Calculated properties

tetragonal barium dioxide, conduction-band electrons / r2SCAN with spin–orbit coupling / highest power factor over relaxation time (300 K) 4.0 ×10¹⁰ W/(m K² s) / highest power factor over relaxation time (600 K) 11 ×10¹⁰ W/(m K² s) / highest power factor over relaxation time (900 K) 21 ×10¹⁰ W/(m K² s)
orthorhombic Sc3AsSe2 in Immm / r²SCAN / highest phonon frequency 265 cm-1 / mean phonon frequency 170 cm-1 / Debye temperature of the mean phonon frequency 327 K / widest phonon gap 0 cm-1 / zero point energy 31.7 meV/atom / isochoric specific heat at 298 K 0.383 J/(g K)
ThCr2Si2-type BaZn2P2 / r2SCAN with spin–orbit coupling (remark: The undoped crystal's own electrons and holes change the coefficient by 10 μV/K or more up to 10¹⁸ per cm³ at 300 K, up to 10¹⁹ at 600 K and up to 10²⁰ at 900 K, and the second set's often at heavier doping and lower temperature too. Those values, of which some even have their sign reversed, hang on the gap, and on giving electrons and holes the same relaxation time. r2SCAN usually makes a gap too narrow. HSE06 gives these bands a gap of 0.53 eV) / undoped Seebeck coefficient (300 K) -59 μV/K / undoped Seebeck coefficient (600 K) -58 μV/K / undoped Seebeck coefficient (900 K) -50 μV/K
Cu2ZnSnS4 in I-4 / r2SCAN with spin–orbit coupling (remark: The undoped crystal's own electrons and holes change the coefficient by 10 μV/K or more up to 10¹⁸ per cm³ at 600 K and up to 10¹⁹ at 900 K, and the second set's often at heavier doping and lower temperature too. Those values, of which some even have their sign reversed, hang on the gap, and on giving electrons and holes the same relaxation time. r2SCAN usually makes a gap too narrow. HSE06 gives these bands a gap of 1.32 eV) / undoped conductivity over relaxation time (300 K) 0.00015 ×10¹⁸ per Ω m s / undoped conductivity over relaxation time (600 K) 0.047 ×10¹⁸ per Ω m s / undoped conductivity over relaxation time (900 K) 0.39 ×10¹⁸ per Ω m s